Relaxed structures from a DFT study of these cases:
- C on O's site with added H near the interface of amorphous Al2O3 on amorphous InGaZnO4
- C on O's site near the interface of amorphous Al2O3 on amorphous InGaZnO4

They can include metastable forms and reference structures, such as a clean host or a free molecule. Learned potentials proposed many of the starting structures, and made any amorphous part.

A periodic cell (Al52CGa20In20O157Zn20, charge +4), relaxed in r2SCAN:
270
Lattice="11 0 0 0 11 0 0 0 25.6374" pbc="T T T"
Ga 8.294 3.697 0.198
O 7.485 9.505 0.244
O 0.305 9.898 0.235
In 2.492 3.864 0.421
Zn 6.826 0.262 0.709
Zn 3.495 0.543 0.694
O 5.693 7.191 0.711
Ga 5.685 5.267 0.94
In 9.379 9.185 0.912
In 10.893 6.144 1.042
In 3.558 7.488 1.047
O 8.933 5.293 1.064
O 5.784 3.213 1.154
O 1.392 7.658 1.157
O 3.804 5.29 1.353
Zn 10.89 2.843 1.528
O 8.992 2.667 1.615
O 0.328 0.94 1.725
O 3.278 9.838 1.67
O 3.052 2.195 1.755
Zn 1.392 9.541 1.868
O 0.911 4.387 2.073
O 9.628 7.635 2.332
O 5.817 0.406 2.468
Ga 5.795 2.249 2.642
Zn 8.196 6.123 2.591
O 8.741 10.536 2.565
O 6.225 5.473 2.801
Ga 10.336 0.25 3.092
O 4.127 7.54 3.111
Zn 4.283 4.937 3.261
Ga 2.874 2.085 3.542
Zn 8.941 2.878 3.49
In 4.248 9.773 3.482
O 0.358 9.678 3.568
Ga 0.982 4.792 3.846
O 7.191 2.24 3.925
O 0.732 6.633 3.854
O 4.594 2.988 3.967
Ga 10.444 7.962 3.957
In 7.269 10.932 4.118
Zn 2.539 7.216 4.213
In 6.007 7.168 4.208
O 6.029 9.258 4.341
O 3.08 0.444 4.374
O 10.088 4.268 4.386
O 10.031 1.331 4.548
O 2.824 5.275 4.519
O 8.106 6.835 4.46
O 1.64 3.02 4.595
O 2.942 8.86 5.123
Zn 1.575 10.217 5.069
Ga 5.994 2.86 5.386
Zn 10.943 2.858 5.574
O 6.843 4.438 5.678
In 8.715 5.21 5.653
O 5.909 1.048 5.836
O 10.419 7.995 5.782
O 8.258 10.256 5.882
O 5.037 6.683 6.01
Zn 3.994 0.688 6.169
In 2.705 4.115 6.28
In 9.785 0.464 6.681
O 0.666 10.605 6.689
O 4.626 3.673 6.885
O 0.806 4.668 6.897
Zn 0.237 6.514 6.938
In 3.893 8.13 6.896
In 8.719 8.31 6.914
O 9.824 2.56 7.104
Zn 5.925 5.477 7.224
O 4.469 10.136 7.255
O 9.162 6.178 7.415
O 1.993 2.365 7.483
In 6.576 10.707 7.547
C 2.915 1.484 7.632
O 1.75 7.649 7.556
O 6.949 8.635 7.837
Ga 0.829 9.251 7.912
O 8.525 0.274 8.381
O 7.018 4.054 8.363
Ga 5.359 3.172 8.533
O 10.144 8.79 8.535
O 6.125 1.55 8.633
In 8.248 2.385 8.676
In 0.275 3.315 8.73
O 3.151 1.065 8.827
O 4.101 8.195 9
Zn 8.307 5.403 9.137
O 5.739 6.115 9.128
Ga 3.897 10.062 9.112
O 1.967 9.764 9.32
O 10.931 1.236 9.363
Zn 2.211 7.571 9.61
O 9.456 3.867 9.659
In 6.243 8.117 9.748
O 5.61 10.254 9.837
O 1.742 4.046 9.945
Zn 1.534 0.508 10.037
O 4.497 3.577 10.086
O 8.237 7.042 10.225
Ga 9.936 7.855 10.173
O 0.465 6.895 10.367
In 9.542 0.171 10.497
Ga 4.7 5.388 10.473
Zn 6.165 1.012 10.569
O 8.026 1.616 10.697
O 3.194 6.463 10.841
Ga 2.896 3.052 11.03
O 9.77 9.31 11.329
O 2.23 1.429 11.529
In 1.269 5.376 11.666
In 9.215 2.997 11.773
O 3.384 9.366 11.824
O 5.483 5.969 12.05
O 5.909 8.499 12.001
Zn 7.55 6.374 12.082
Ga 4.23 7.564 12.054
O 5.23 1.244 12.198
O 0.033 3.713 12.282
O 10.214 1.019 12.411
O 2.988 4.22 12.405
O 8.162 4.636 12.431
Zn 4.935 10.358 12.475
Ga 1.003 1.303 12.924
Ga 9.828 8.949 13.175
O 8.316 7.812 13.26
Ga 2.274 9.118 13.311
O 0.555 8.274 13.432
Zn 4.376 4.856 13.505
O 3.229 7.356 13.534
Ga 6.012 2.02 13.646
O 7.892 2.189 13.702
O 0.692 5.627 13.69
Ga 6.709 8.499 13.827
O 1.557 10.793 13.816
O 5.939 3.82 13.962
Al 0.094 4.026 14.108
Al 7.77 4.113 14.077
O 6.25 10.255 14.062
O 0.89 2.439 14.315
O 9.54 10.008 14.632
Al 0.667 7.014 14.705
In 9.331 1.101 14.841
O 9.444 3.844 14.843
O 7.465 5.64 15.029
O 3.143 9.288 15.064
O 5.727 7.663 15.23
O 5.35 1.499 15.334
O 4.146 5.73 15.327
Al 3.659 7.56 15.342
O 10.218 7.29 15.648
Al 1.968 10.498 15.572
Al 6.182 10.978 15.684
O 3.081 3.432 15.752
Al 5.839 5.767 15.849
O 2 6.824 15.796
O 0.686 4.276 16.021
Al 1.419 2.534 16.058
Al 2.47 5.078 16.07
Al 8.643 6.546 16.059
O 7.825 0.349 16.229
Al 9.853 9.036 16.175
O 2.282 1.03 16.271
O 8.174 8.307 16.323
O 0.533 9.708 16.32
Al 4.612 2.806 16.367
O 10.534 1.899 16.475
Al 9.812 3.605 16.673
O 5.756 4.152 16.743
O 5.539 9.799 16.804
Al 6.525 8.277 16.948
O 8.076 2.843 17.232
O 8.93 5.178 17.187
O 3.977 7.705 17.292
O 6.665 6.449 17.368
Al 7.279 4.356 17.617
O 2.767 10.219 17.711
Al 7.895 1.192 17.782
O 2.535 5.222 17.84
O 4.31 1.983 17.885
Al 4.209 9.348 17.862
O 1.549 2.6 18.029
Al 1.037 9.629 18.029
Al 2.662 1.09 18.114
Al 2.728 6.901 18.305
O 10.154 9.124 18.4
O 10.334 3.541 18.482
O 1.376 7.995 18.546
Al 10.89 1.808 18.626
Al 1.175 4.321 18.638
O 6.481 0.58 18.657
O 9.321 0.84 18.748
O 6.756 8.55 18.726
O 0.866 0.22 18.813
O 0.14 5.769 18.888
Al 7.217 6.83 19.147
Al 9.466 5.078 19.196
Al 10.707 7.468 19.225
O 7.456 4.793 19.322
O 8.959 6.874 19.303
Al 5.111 1.571 19.437
Al 9.481 10.301 19.596
O 4.572 9.398 19.651
Al 6.393 10.025 19.789
O 3.373 0.943 19.866
O 3.46 6.772 19.922
O 1.904 4.247 20.329
O 0.45 1.924 20.431
O 5.952 2.88 20.42
O 5.965 6.453 20.367
O 8.009 10.189 20.502
Al 0.964 0.209 20.694
Al 4.838 7.81 20.727
Al 6.156 4.688 20.763
O 5.605 0.418 20.911
O 9.747 4.718 20.922
O 2.095 9.8 20.853
Al 3.766 10.535 20.929
Al 2.949 5.504 21.038
O 0.105 7.519 20.961
O 10.458 10.332 21.029
Al 1.298 3.013 21.451
O 6.177 8.837 21.509
Al 6.56 1.769 21.743
O 4.381 4.631 21.67
Al 1.672 8.18 21.728
Al 0.037 5.809 21.76
O 3.603 8.211 22.009
O 1.802 6.289 22.127
Al 7.612 9.621 22.118
O 8.229 2.322 22.244
O 7.189 4.852 22.287
Al 8.879 4.16 22.383
O 0.963 0.472 22.538
O 2.678 2.459 22.496
O 0.407 3.969 22.598
Al 10.616 10.207 22.818
O 3.868 10.944 22.753
Al 4.12 3.385 22.898
O 9.068 9.069 22.969
O 7.091 0.116 23.108
O 5.577 2.376 23.125
O 9.799 5.956 23.06
Al 2.452 0.851 23.286
O 0.788 8.858 23.252
Al 4.137 7.925 23.627
Al 6.595 5.767 23.675
O 5.046 6.473 23.74
Al 9.28 7.457 23.72
Al 5.354 10.847 23.723
Al 8.464 1.401 23.77
O 9.938 0.452 24.193
O 9.285 3.612 24.202
O 7.593 7.163 24.222
Al 0.053 3.934 24.274
O 5.332 9.148 24.261
O 4.034 3.475 24.686
O 2.828 8.055 24.786
O 2.139 0.556 24.966
Al 5.675 2.618 25.006
Al 1.045 8.388 24.97
O 6.672 4.588 25.062
O 7.463 1.932 25.174
O 0.979 5.136 25.167
O 10.278 7.678 25.183
Al 6.516 8.209 25.18
O 5.154 0.797 25.252
O 0.572 2.569 25.31
Al 0.41 0.722 25.444

A periodic cell (Al52CGa20In20O157Zn20), relaxed in r2SCAN:
270
Lattice="11 0 0 0 11 0 0 0 25.6374" pbc="T T T"
O 7.573 9.512 0.205
O 0.279 9.94 0.234
Ga 8.281 3.781 0.305
In 2.563 3.983 0.468
O 5.695 7.217 0.629
Zn 6.95 0.281 0.693
Zn 3.544 0.565 0.675
In 9.407 9.123 1.04
Ga 5.691 5.332 1.058
O 8.953 5.356 1.093
In 10.927 6.181 1.137
In 3.576 7.543 1.072
O 1.388 7.744 1.117
O 5.862 3.247 1.167
O 3.835 5.415 1.284
O 3.072 2.237 1.613
O 9.073 2.683 1.584
Zn 10.976 2.915 1.623
O 3.337 9.837 1.587
O 0.396 0.997 1.727
Zn 1.461 9.659 1.846
O 0.905 4.511 2.127
O 5.821 0.313 2.353
O 8.78 10.633 2.444
O 9.641 7.585 2.521
Ga 5.788 2.148 2.582
O 6.391 5.599 2.83
Zn 8.444 5.848 2.961
Ga 10.359 0.324 3.072
O 4.299 7.728 3.08
Ga 2.85 2.065 3.411
Zn 8.823 2.908 3.474
O 0.406 9.771 3.506
In 4.277 9.906 3.478
O 1.037 6.77 3.683
O 7.15 2.115 3.833
O 4.591 2.734 3.876
Zn 4.972 4.729 3.948
Ga 1.276 4.925 3.905
Ga 10.722 8.03 3.969
O 2.921 0.403 4.138
In 7.372 10.948 4.142
O 9.411 4.551 4.234
O 1.561 3.022 4.285
Zn 2.865 7.149 4.26
In 6.043 7.337 4.282
O 10.068 1.481 4.467
O 3.158 5.213 4.481
O 6.021 9.408 4.472
O 7.959 6.904 4.955
O 2.947 8.872 5.115
Zn 1.623 10.271 5.057
O 6.306 4.349 5.405
O 8.777 10.051 5.442
Ga 5.798 2.533 5.561
Zn 10.98 3 5.589
O 0.783 4.909 5.831
O 10.648 8.117 5.775
O 6.644 0.928 5.968
In 8.323 4.987 5.952
O 5.039 6.843 6.096
In 2.64 3.899 6.156
In 9.767 0.542 6.462
In 8.665 8.231 6.562
Zn 0.288 6.527 6.726
O 0.784 10.721 6.739
C 4.273 2.637 6.799
In 3.867 8.324 6.907
O 9.633 2.63 6.995
O 1.348 2.474 7.144
Zn 2.792 1.072 7.223
Zn 5.685 5.376 7.277
O 4.132 10.445 7.34
O 9.401 6.279 7.385
O 4.162 4.188 7.637
O 1.734 7.651 7.592
O 7.018 8.759 7.744
In 6.379 10.787 7.654
O 7.42 4.389 7.784
Ga 0.793 9.262 7.88
O 8.471 0.361 8.136
In 8.09 2.509 8.522
O 10.099 8.993 8.63
Ga 4.509 2.462 8.732
O 6.182 1.719 8.848
In 0.225 3.001 8.818
Zn 8.543 5.458 9.01
O 4.171 8.286 9.009
O 5.814 6.054 9.203
O 3.338 1.028 9.316
Ga 3.876 10.154 9.257
O 1.916 9.679 9.364
O 10.994 1.074 9.585
Zn 2.227 7.57 9.568
In 6.289 8.077 9.605
O 9.424 3.759 9.663
O 5.744 10.245 9.805
O 1.682 3.883 9.993
In 9.417 10.843 9.95
Ga 9.961 7.84 10.134
Zn 1.635 0.385 10.238
O 8.275 7.012 10.21
O 4.465 3.44 10.333
Ga 4.704 5.275 10.418
O 0.461 6.858 10.358
O 8.172 1.394 10.639
Zn 6.29 0.988 10.681
O 3.201 6.411 10.774
Ga 2.833 2.976 11.189
O 9.763 9.304 11.307
In 1.201 5.308 11.604
O 2.168 1.381 11.757
In 9.21 2.797 11.756
O 3.367 9.364 11.83
O 5.451 5.908 12.04
Zn 7.553 6.253 11.995
Ga 4.218 7.506 11.989
O 5.876 8.462 12.005
O 5.238 1.177 12.249
O 10.965 3.664 12.268
O 8.125 4.497 12.396
O 2.858 4.23 12.508
Zn 4.963 10.294 12.48
O 10.134 1.048 12.825
Ga 0.945 1.252 13.101
Ga 9.798 8.92 13.115
O 8.306 7.724 13.224
Ga 2.283 9.106 13.339
O 0.551 8.262 13.423
Zn 4.342 4.869 13.464
O 3.256 7.347 13.518
Ga 5.935 2.012 13.697
O 0.614 5.599 13.654
O 7.788 2.161 13.781
Ga 6.694 8.416 13.779
O 1.542 10.734 13.946
O 5.872 3.817 14.015
Al 0.066 3.988 14.056
Al 7.753 4.04 14.06
O 6.261 10.176 14.087
O 1.02 2.534 14.36
O 9.486 9.908 14.611
Al 0.661 6.974 14.658
In 9.312 1.044 14.813
O 9.447 3.804 14.845
O 7.468 5.568 15.034
O 3.149 9.234 15.109
O 5.743 7.599 15.236
O 4.135 5.693 15.348
Al 3.662 7.507 15.335
O 5.32 1.438 15.388
O 10.218 7.224 15.618
Al 1.979 10.43 15.683
Al 6.192 10.922 15.687
O 3.084 3.409 15.846
Al 5.835 5.688 15.837
O 1.988 6.783 15.758
Al 8.652 6.479 16.043
Al 1.421 2.528 16.104
O 0.674 4.273 16.124
Al 2.459 5.055 16.101
Al 9.843 8.961 16.082
O 7.834 0.295 16.239
O 2.261 1.004 16.323
Al 4.603 2.755 16.423
O 8.195 8.23 16.365
O 0.484 9.656 16.38
O 10.544 1.872 16.484
Al 9.832 3.577 16.669
O 5.753 4.095 16.779
O 5.538 9.744 16.806
Al 6.522 8.213 16.942
O 8.079 2.8 17.237
O 8.928 5.14 17.195
O 3.97 7.66 17.303
O 6.649 6.386 17.375
Al 7.287 4.313 17.628
O 2.735 10.158 17.694
Al 7.899 1.15 17.786
O 4.298 1.936 17.941
O 2.537 5.216 17.871
Al 4.197 9.307 17.857
O 1.546 2.586 18.073
Al 0.989 9.585 18.095
Al 2.638 1.058 18.159
Al 2.74 6.881 18.347
O 10.316 3.515 18.505
Al 10.886 1.794 18.641
Al 1.153 4.314 18.634
O 1.378 7.951 18.575
O 10.185 9.097 18.556
O 6.483 0.533 18.65
O 6.753 8.502 18.719
O 0.875 0.213 18.829
O 9.325 0.815 18.763
O 0.116 5.754 18.882
Al 9.459 5.049 19.216
Al 7.207 6.787 19.15
O 7.472 4.737 19.336
O 8.943 6.836 19.334
Al 10.694 7.44 19.277
Al 5.117 1.511 19.482
O 4.555 9.346 19.637
Al 9.476 10.302 19.66
Al 6.382 9.969 19.797
O 3.336 0.884 19.899
O 3.463 6.751 19.959
O 1.869 4.26 20.346
O 5.951 6.39 20.347
O 0.444 1.927 20.447
O 5.99 2.803 20.455
O 7.992 10.185 20.517
Al 0.974 0.213 20.718
Al 6.153 4.626 20.784
Al 4.851 7.766 20.751
O 2.055 9.765 20.842
O 5.569 0.351 20.886
O 9.772 4.718 20.946
O 0.103 7.483 21.006
Al 3.752 10.46 20.961
Al 2.949 5.482 21.063
O 10.445 10.381 21.084
Al 1.294 3.012 21.475
O 6.209 8.778 21.462
O 4.379 4.575 21.627
Al 6.601 1.663 21.819
Al 0.06 5.791 21.818
Al 1.659 8.186 21.772
O 3.617 8.287 22.001
Al 7.588 9.627 22.144
O 8.264 2.353 22.246
O 1.833 6.3 22.16
O 7.185 4.867 22.297
Al 8.866 4.205 22.387
O 1 0.485 22.532
O 2.69 2.471 22.494
O 0.441 3.996 22.634
O 3.864 10.95 22.765
Al 4.145 3.376 22.91
Al 10.606 10.26 22.872
O 6.99 0.118 23.01
O 9.062 9.097 22.992
O 5.607 2.399 23.125
O 9.787 5.954 23.093
Al 2.468 0.874 23.306
O 0.765 8.877 23.271
O 5.023 6.465 23.565
Al 4.148 7.938 23.628
Al 6.574 5.784 23.695
Al 5.349 10.859 23.746
Al 9.279 7.48 23.757
Al 8.701 1.74 23.871
O 9.998 0.552 24.185
O 9.306 3.562 24.198
O 7.577 7.188 24.181
O 5.364 9.15 24.239
Al 0.089 3.966 24.325
O 4.061 3.498 24.674
O 2.833 8.078 24.758
O 2.144 0.558 24.965
Al 5.709 2.662 25.022
Al 1.05 8.424 25.008
O 6.686 4.635 25.082
O 5.194 0.832 25.236
O 7.497 1.973 25.173
O 0.986 5.19 25.188
O 10.262 7.694 25.222
Al 6.562 8.252 25.19
O 0.584 2.607 25.331
Al 0.44 0.772 25.498

A periodic cell (Al52CGa20In20O157Zn20, charge +4), relaxed in r2SCAN:
270
Lattice="11 0 0 0 11 0 0 0 25.6374" pbc="T T T"
O 0.284 10.091 0.142
Ga 8.373 3.644 0.266
O 7.565 9.548 0.272
In 2.611 4.006 0.482
Zn 3.58 0.47 0.584
Zn 6.926 0.338 0.691
O 5.717 7.214 0.674
In 3.571 7.525 1.017
In 9.44 9.145 1.011
O 9.035 5.187 1.142
Ga 5.737 5.311 1.055
O 1.364 7.787 1.099
O 5.849 3.214 1.184
In 10.987 6.109 1.155
O 3.876 5.405 1.308
O 9.192 2.499 1.541
Zn 0.08 2.716 1.518
O 3.314 9.829 1.564
O 3.334 2.111 1.76
Zn 1.422 9.802 1.764
O 1.065 4.339 2.054
O 0.846 1.01 2.298
O 5.778 0.32 2.358
Ga 5.195 2.088 2.422
O 9.627 7.524 2.428
O 8.944 10.578 2.531
O 6.42 5.542 2.838
Zn 8.475 5.796 2.944
O 4.304 7.714 3.013
Ga 10.463 0.271 3.273
Ga 2.312 1.759 3.285
Zn 8.92 2.863 3.384
In 4.316 9.834 3.379
O 1.001 6.585 3.549
O 0.463 9.646 3.511
O 7.295 2.002 3.818
Ga 10.74 7.9 3.844
Zn 4.945 4.694 3.88
Ga 1.468 4.782 3.891
O 4.632 2.734 4.047
In 7.38 10.905 3.996
Zn 2.781 7.186 4.068
In 6.057 7.292 4.193
O 3.02 0.348 4.3
O 1.49 2.988 4.295
O 9.476 4.426 4.334
O 3.225 5.305 4.442
O 6.057 9.371 4.394
O 10.048 1.445 4.612
O 7.991 6.855 4.855
Ga 6.168 2.582 5.137
O 2.986 8.795 5.095
Zn 1.595 10.095 5.128
O 6.281 4.354 5.485
Zn 10.975 3.17 5.565
O 10.566 7.998 5.629
O 8.385 10.234 5.759
Zn 4.051 0.665 5.918
O 6.004 0.964 5.938
O 0.997 4.912 5.947
In 8.346 5.032 5.955
O 5.151 6.827 6.053
In 9.825 0.616 6.548
In 8.672 8.198 6.462
O 1.507 1.726 6.55
In 3.049 5.025 6.627
O 0.506 10.428 6.626
Zn 0.252 6.505 6.698
In 3.886 8.203 6.888
O 3.606 2.252 7.093
O 9.885 2.735 7.216
O 4.38 10.256 7.221
C 2.275 2.327 7.279
Zn 5.676 5.365 7.31
O 9.405 6.283 7.409
In 6.621 10.599 7.433
O 1.714 7.636 7.579
O 7.089 8.574 7.718
O 7.434 4.43 7.769
Ga 0.764 9.245 7.952
O 8.428 0.524 8.132
O 1.979 3.125 8.251
In 7.998 2.579 8.571
O 10.058 9.055 8.703
O 6.053 1.909 8.792
Ga 4.328 2.363 8.897
Zn 8.472 5.537 9.027
O 4.214 8.266 9.014
In 0.029 3.111 9.083
Ga 4.005 10.143 9.101
O 5.836 6.013 9.203
O 1.979 9.71 9.295
O 3.536 0.865 9.548
O 0.043 1.084 9.576
Zn 2.255 7.676 9.553
In 6.345 8.074 9.612
O 5.92 10.221 9.603
O 9.196 3.805 9.867
In 9.424 10.888 9.936
Zn 1.732 0.413 10.207
O 4.038 3.625 10.214
Ga 9.944 7.915 10.194
O 8.279 7.042 10.272
Ga 4.687 5.345 10.433
O 0.503 7.029 10.416
Zn 6.214 0.902 10.557
O 8.094 1.356 10.629
O 1.013 3.927 10.745
O 3.207 6.502 10.781
Ga 2.6 3.152 11.386
O 9.735 9.386 11.354
O 2.147 1.447 11.79
In 8.971 2.775 11.831
In 1.381 5.742 11.805
O 3.318 9.411 11.885
O 5.488 5.955 12.02
Zn 7.579 6.283 12.045
Ga 4.227 7.617 11.989
O 5.855 8.55 11.992
O 5.245 1.232 12.18
O 8.312 4.588 12.537
Zn 4.881 10.385 12.528
O 2.834 4.414 12.662
O 10.142 1.327 12.802
Ga 0.953 1.263 13.139
Ga 9.748 8.919 13.126
O 8.258 7.763 13.246
Ga 2.2 9.1 13.34
O 0.501 8.182 13.385
Zn 4.416 4.983 13.489
O 3.204 7.3 13.462
O 0.255 5.533 13.576
Ga 5.911 2.041 13.651
O 7.774 2.197 13.738
Ga 6.652 8.48 13.784
O 5.892 3.85 13.967
O 1.407 10.717 13.957
Al 7.725 4.096 14.137
O 6.214 10.239 14.084
O 0.981 2.676 14.272
Al 0.002 4.092 14.494
Al 0.528 6.92 14.647
O 9.495 9.957 14.596
In 9.268 1.068 14.816
O 9.348 3.785 14.984
O 7.437 5.624 15.067
O 3.079 9.231 15.059
O 5.702 7.651 15.231
O 5.306 1.496 15.348
Al 3.613 7.521 15.308
O 4.137 5.729 15.373
O 1.934 6.728 15.629
O 10.15 7.223 15.662
Al 1.933 10.424 15.697
Al 6.148 10.972 15.689
O 3.059 3.422 15.832
Al 5.823 5.763 15.884
Al 1.399 2.547 16.101
O 0.685 4.327 16.136
Al 2.507 5.078 16.103
Al 9.807 8.991 16.093
O 7.801 0.33 16.232
Al 8.571 6.514 16.154
O 2.213 1.023 16.273
O 10.512 1.907 16.423
Al 4.59 2.789 16.403
O 8.157 8.3 16.367
O 0.445 9.663 16.384
Al 9.65 3.488 16.812
O 5.724 4.143 16.783
O 5.484 9.789 16.798
Al 6.495 8.286 16.95
O 7.992 2.79 17.323
O 8.861 5.12 17.255
O 3.899 7.69 17.27
O 6.659 6.452 17.383
O 2.689 10.183 17.644
Al 7.213 4.321 17.705
Al 7.872 1.122 17.814
Al 4.151 9.331 17.846
O 4.269 1.941 17.894
O 2.515 5.249 17.859
Al 2.615 1.069 18.135
O 1.506 2.596 18.066
Al 0.949 9.6 18.097
Al 2.719 6.904 18.364
O 10.161 9.098 18.542
O 6.445 0.535 18.641
O 10.278 3.491 18.552
Al 1.138 4.343 18.629
O 1.363 7.976 18.588
Al 10.892 1.796 18.745
O 6.729 8.549 18.723
O 9.325 0.815 18.76
O 0.871 0.218 18.869
O 0.077 5.757 18.856
Al 7.193 6.843 19.179
Al 9.426 5.07 19.257
Al 10.683 7.445 19.285
Al 5.08 1.545 19.443
O 7.435 4.782 19.384
O 8.927 6.864 19.35
O 4.52 9.373 19.622
Al 9.46 10.293 19.647
Al 6.363 10.004 19.795
O 3.34 0.897 19.862
O 3.446 6.771 19.956
O 1.875 4.282 20.318
O 5.912 2.87 20.397
O 5.932 6.448 20.365
O 0.461 1.909 20.526
O 7.983 10.188 20.513
Al 4.815 7.798 20.746
Al 0.964 0.209 20.78
Al 6.116 4.686 20.805
O 5.578 0.408 20.873
O 2.071 9.82 20.934
Al 3.774 10.495 20.93
O 9.766 4.718 20.971
O 0.112 7.481 21.005
Al 2.937 5.509 21.068
O 10.448 10.368 21.066
Al 1.329 3.056 21.465
O 6.144 8.849 21.462
O 4.362 4.621 21.649
Al 6.534 1.758 21.731
Al 1.672 8.164 21.791
Al 0.053 5.787 21.853
O 3.6 8.245 22.015
Al 7.563 9.617 22.126
O 8.193 2.365 22.158
O 1.822 6.295 22.179
O 7.158 4.887 22.31
O 2.729 2.442 22.422
Al 8.825 4.184 22.395
O 0.492 4.002 22.639
O 0.953 0.455 22.743
O 3.941 10.919 22.726
Al 10.487 10.09 22.801
Al 4.134 3.405 22.909
O 9.006 8.979 22.925
O 7.069 0.152 23.043
O 5.6 2.429 23.11
O 9.789 5.923 23.126
Al 2.577 0.861 23.232
O 0.728 8.832 23.261
O 5.015 6.45 23.644
Al 4.168 7.937 23.632
Al 8.474 1.525 23.714
Al 6.571 5.77 23.74
Al 5.401 10.851 23.74
Al 9.259 7.423 23.791
O 9.819 0.402 23.977
O 9.276 3.521 24.14
O 5.4 9.147 24.245
Al 0.048 3.886 24.3
O 7.578 7.158 24.263
O 4.033 3.472 24.68
O 2.83 8.106 24.742
Al 0.462 0.685 24.798
O 2.258 0.608 24.895
Al 5.729 2.707 25.016
Al 1.04 8.43 24.999
O 6.692 4.581 25.096
O 5.221 0.841 25.211
O 7.495 1.959 25.159
O 0.473 2.422 25.228
O 0.967 5.078 25.192
O 10.268 7.72 25.227
Al 6.578 8.26 25.241
